Simulation summary

Q: What does DFT-r2SCAN give for an O atom (bonded to 3 In; to 3 In and 1 Zn without the defect; 3.18 Å from the defect) at interstitial H (charge -1; as a hydroxyl; nearest metals Ga at 2.5 Å, In at 2.7 Å, Zn at 3.0 Å, In at 3.4 Å and In at 3.5 Å) in amorphous InGaZnO4 (cooled at 270 K/ps) (remark: such values missed their lab check; a learned potential made the glass; it may ionize in a larger cell; metals trap two of the electrons, and in HSE06 such forms are almost never as stable as charge +1)?
A: The ¹⁷O NMR quadrupolar coupling parameter C_Q is 3.41 MHz and the electric field gradient asymmetry parameter is 0.42.